Simulation summary

Si3Se2O4 (space group C2), Sb substituting for Si (4-fold site), 1 in 9
functional: HSEsol
remark: doubtful
net magnetic moment of the simulation cell (spin only): 0.000 Bohr magnetons
highest spin magnetic moment among all atomic sites: 0.000 Bohr magnetons

Sc3InN4 (space group Pmmm), C substituting for N (site 3 of 5), 1 in 16
functional: GGA-PBEsol
remark: doubtful
net magnetic moment of the simulation cell (spin only): 0.415 Bohr magnetons
highest spin magnetic moment among all atomic sites: 0.123 Bohr magnetons

GeSi5N8 (space group Pm), C dopant on a N site (site 1 of 8), x_C = 6.25%
functional: DFT-LDA
remark: doubtful: the moment doesn't fit the electron count, so bands are partly filled on this k-mesh
net magnetic moment of the simulation cell (spin only): 0.500 Bohr magnetons
highest spin magnetic moment among all atomic sites: 0.189 Bohr magnetons

ScAl5N6 (space group R3), neutral N vacancy (site 2 of 4), 24-atom cell
functional: mBJ
net magnetic moment of the simulation cell (spin only): 1 Bohr magnetons
highest spin magnetic moment among all atomic sites: 0.306 Bohr magnetons

NaCoZr2F11 (space group C2/m), O dopant on a F site (site 5 of 5), x_O = 9.09%
functional: r²SCAN
net magnetic moment of the simulation cell (spin only): 4 Bohr magnetons
highest spin magnetic moment among all atomic sites: 3.219 Bohr magnetons

Cd4HgS5 (space group Cm), Cl dopant on a S site (site 3 of 5), 1-in-15 replacement
functional: GGA-PBE
remark: doubtful
net magnetic moment of the simulation cell (spin only): 0.451 Bohr magnetons
highest spin magnetic moment among all atomic sites: 0.029 Bohr magnetons

thallium fluorosilicate (space group Fm-3m), neutral missing F atom, cell size N_atoms = 36
functional: GGA-PBE
net magnetic moment of the simulation cell (spin only): 1 Bohr magnetons
highest spin magnetic moment among all atomic sites: 0.530 Bohr magnetons

CdHgBr4 (space group P-4m2), S dopant on a Br site (next to 2 Hg), biaxial ε_∥ = +0.75% on (001), doping level 1/16
functional: PBE+D3(BJ)
net magnetic moment of the simulation cell (spin only): 1 Bohr magnetons
highest spin magnetic moment among all atomic sites: 0.450 Bohr magnetons

Li3NbS4 (space group P-43m), As dopant on a S site, 1-in-16 replacement
functional: revPBE
net magnetic moment of the simulation cell (spin only): 1 Bohr magnetons
highest spin magnetic moment among all atomic sites: 0.614 Bohr magnetons

SnPtS2Te2 (space group Cm), neutral missing Pt atom, cell size N_atoms = 24
functional: GGA-PBE
remark: doubtful
net magnetic moment of the simulation cell (spin only): 0.272 Bohr magnetons
highest spin magnetic moment among all atomic sites: 0.052 Bohr magnetons

Mo3SSe4Te (space group Cm), P dopant on a Se site (site 1 of 4), 1-in-12 replacement
functional: DFT-LDA
remark: doubtful
net magnetic moment of the simulation cell (spin only): 0.317 Bohr magnetons
highest spin magnetic moment among all atomic sites: 0.057 Bohr magnetons

ilmenite-type manganese metastannate (space group R-3), neutral Mn-on-Sn antisite defect, cell size N_atoms = 40
functional: AM05
net magnetic moment of the simulation cell (spin only): 3 Bohr magnetons
highest spin magnetic moment among all atomic sites: 4.461 Bohr magnetons

HfSiC2 (space group P3m1), La dopant on a Hf site (site 3 of 3), 1-in-12 replacement
functional: GGA-PBEsol
net magnetic moment of the simulation cell (spin only): 1 Bohr magnetons
highest spin magnetic moment among all atomic sites: 0.308 Bohr magnetons

GeSi7 (space group P-43m), neutral Si self-interstitial, cell size N_atoms = 32
functional: GGA-PBE
net magnetic moment of the simulation cell (spin only): 0.000 Bohr magnetons
highest spin magnetic moment among all atomic sites: 0.000 Bohr magnetons

rock-salt sodium fluoride, neutral H interstitial defect, cell size N_atoms = 32
functional: GGA-PBEsol
net magnetic moment of the simulation cell (spin only): 1 Bohr magnetons

KLaTi2O6 (space group Amm2), P substituting for O (site 3 of 3), 1 in 18
functional: GGA-PBE
net magnetic moment of the simulation cell (spin only): 1 Bohr magnetons
highest spin magnetic moment among all atomic sites: 0.390 Bohr magnetons

rock-salt SrSe (space group Fm-3m), neutral Sr vacancy, 32-atom cell
functional: GGA-PBE
remark: doubtful: the moment doesn't fit the electron count, so bands are partly filled on this k-mesh
net magnetic moment of the simulation cell (spin only): 1.733 Bohr magnetons
highest spin magnetic moment among all atomic sites: 0.154 Bohr magnetons

InGaPAs (space group R3m), Sn dopant on a P site (next to 1 Ga and 3 In), 1-in-8 replacement
functional: GGA-PBE
remark: doubtful: the moment doesn't fit the electron count, so bands are partly filled on this k-mesh
net magnetic moment of the simulation cell (spin only): 0.632 Bohr magnetons
highest spin magnetic moment among all atomic sites: 0.136 Bohr magnetons

GeSi2N4 (space group I-42d), B dopant on a Si site, 1-in-8 replacement
functional: GGA-PBE
net magnetic moment of the simulation cell (spin only): 0.999 Bohr magnetons
highest spin magnetic moment among all atomic sites: 0.124 Bohr magnetons

InAlP2 (space group P3m1), Si dopant on an Al site, 1-in-9 replacement
functional: HSE03
remark: doubtful
net magnetic moment of the simulation cell (spin only): 1 Bohr magnetons

Na3SbSe3 (space group P213), neutral Se-on-Sb antisite defect, cell size N_atoms = 28
functional: DFT-LDA
net magnetic moment of the simulation cell (spin only): 0.987 Bohr magnetons
highest spin magnetic moment among all atomic sites: 0.253 Bohr magnetons

tausonite (strontium titanium trioxide), N dopant on an O site, 1-in-24 replacement
functional: GGA-PBEsol
net magnetic moment of the simulation cell (spin only): 1 Bohr magnetons
highest spin magnetic moment among all atomic sites: 0.431 Bohr magnetons

La3LuO6 (space group Cm), neutral missing La atom (site 3 of 3), cell size N_atoms = 30
functional: r²SCAN
net magnetic moment of the simulation cell (spin only): 3 Bohr magnetons
highest spin magnetic moment among all atomic sites: 0.411 Bohr magnetons

C40 CrSi2 (space group P6222), neutral Cr-on-Si antisite, 27-atom cell
functional: GGA-PBEsol
net magnetic moment of the simulation cell (spin only): 2.031 Bohr magnetons
highest spin magnetic moment among all atomic sites: 1.859 Bohr magnetons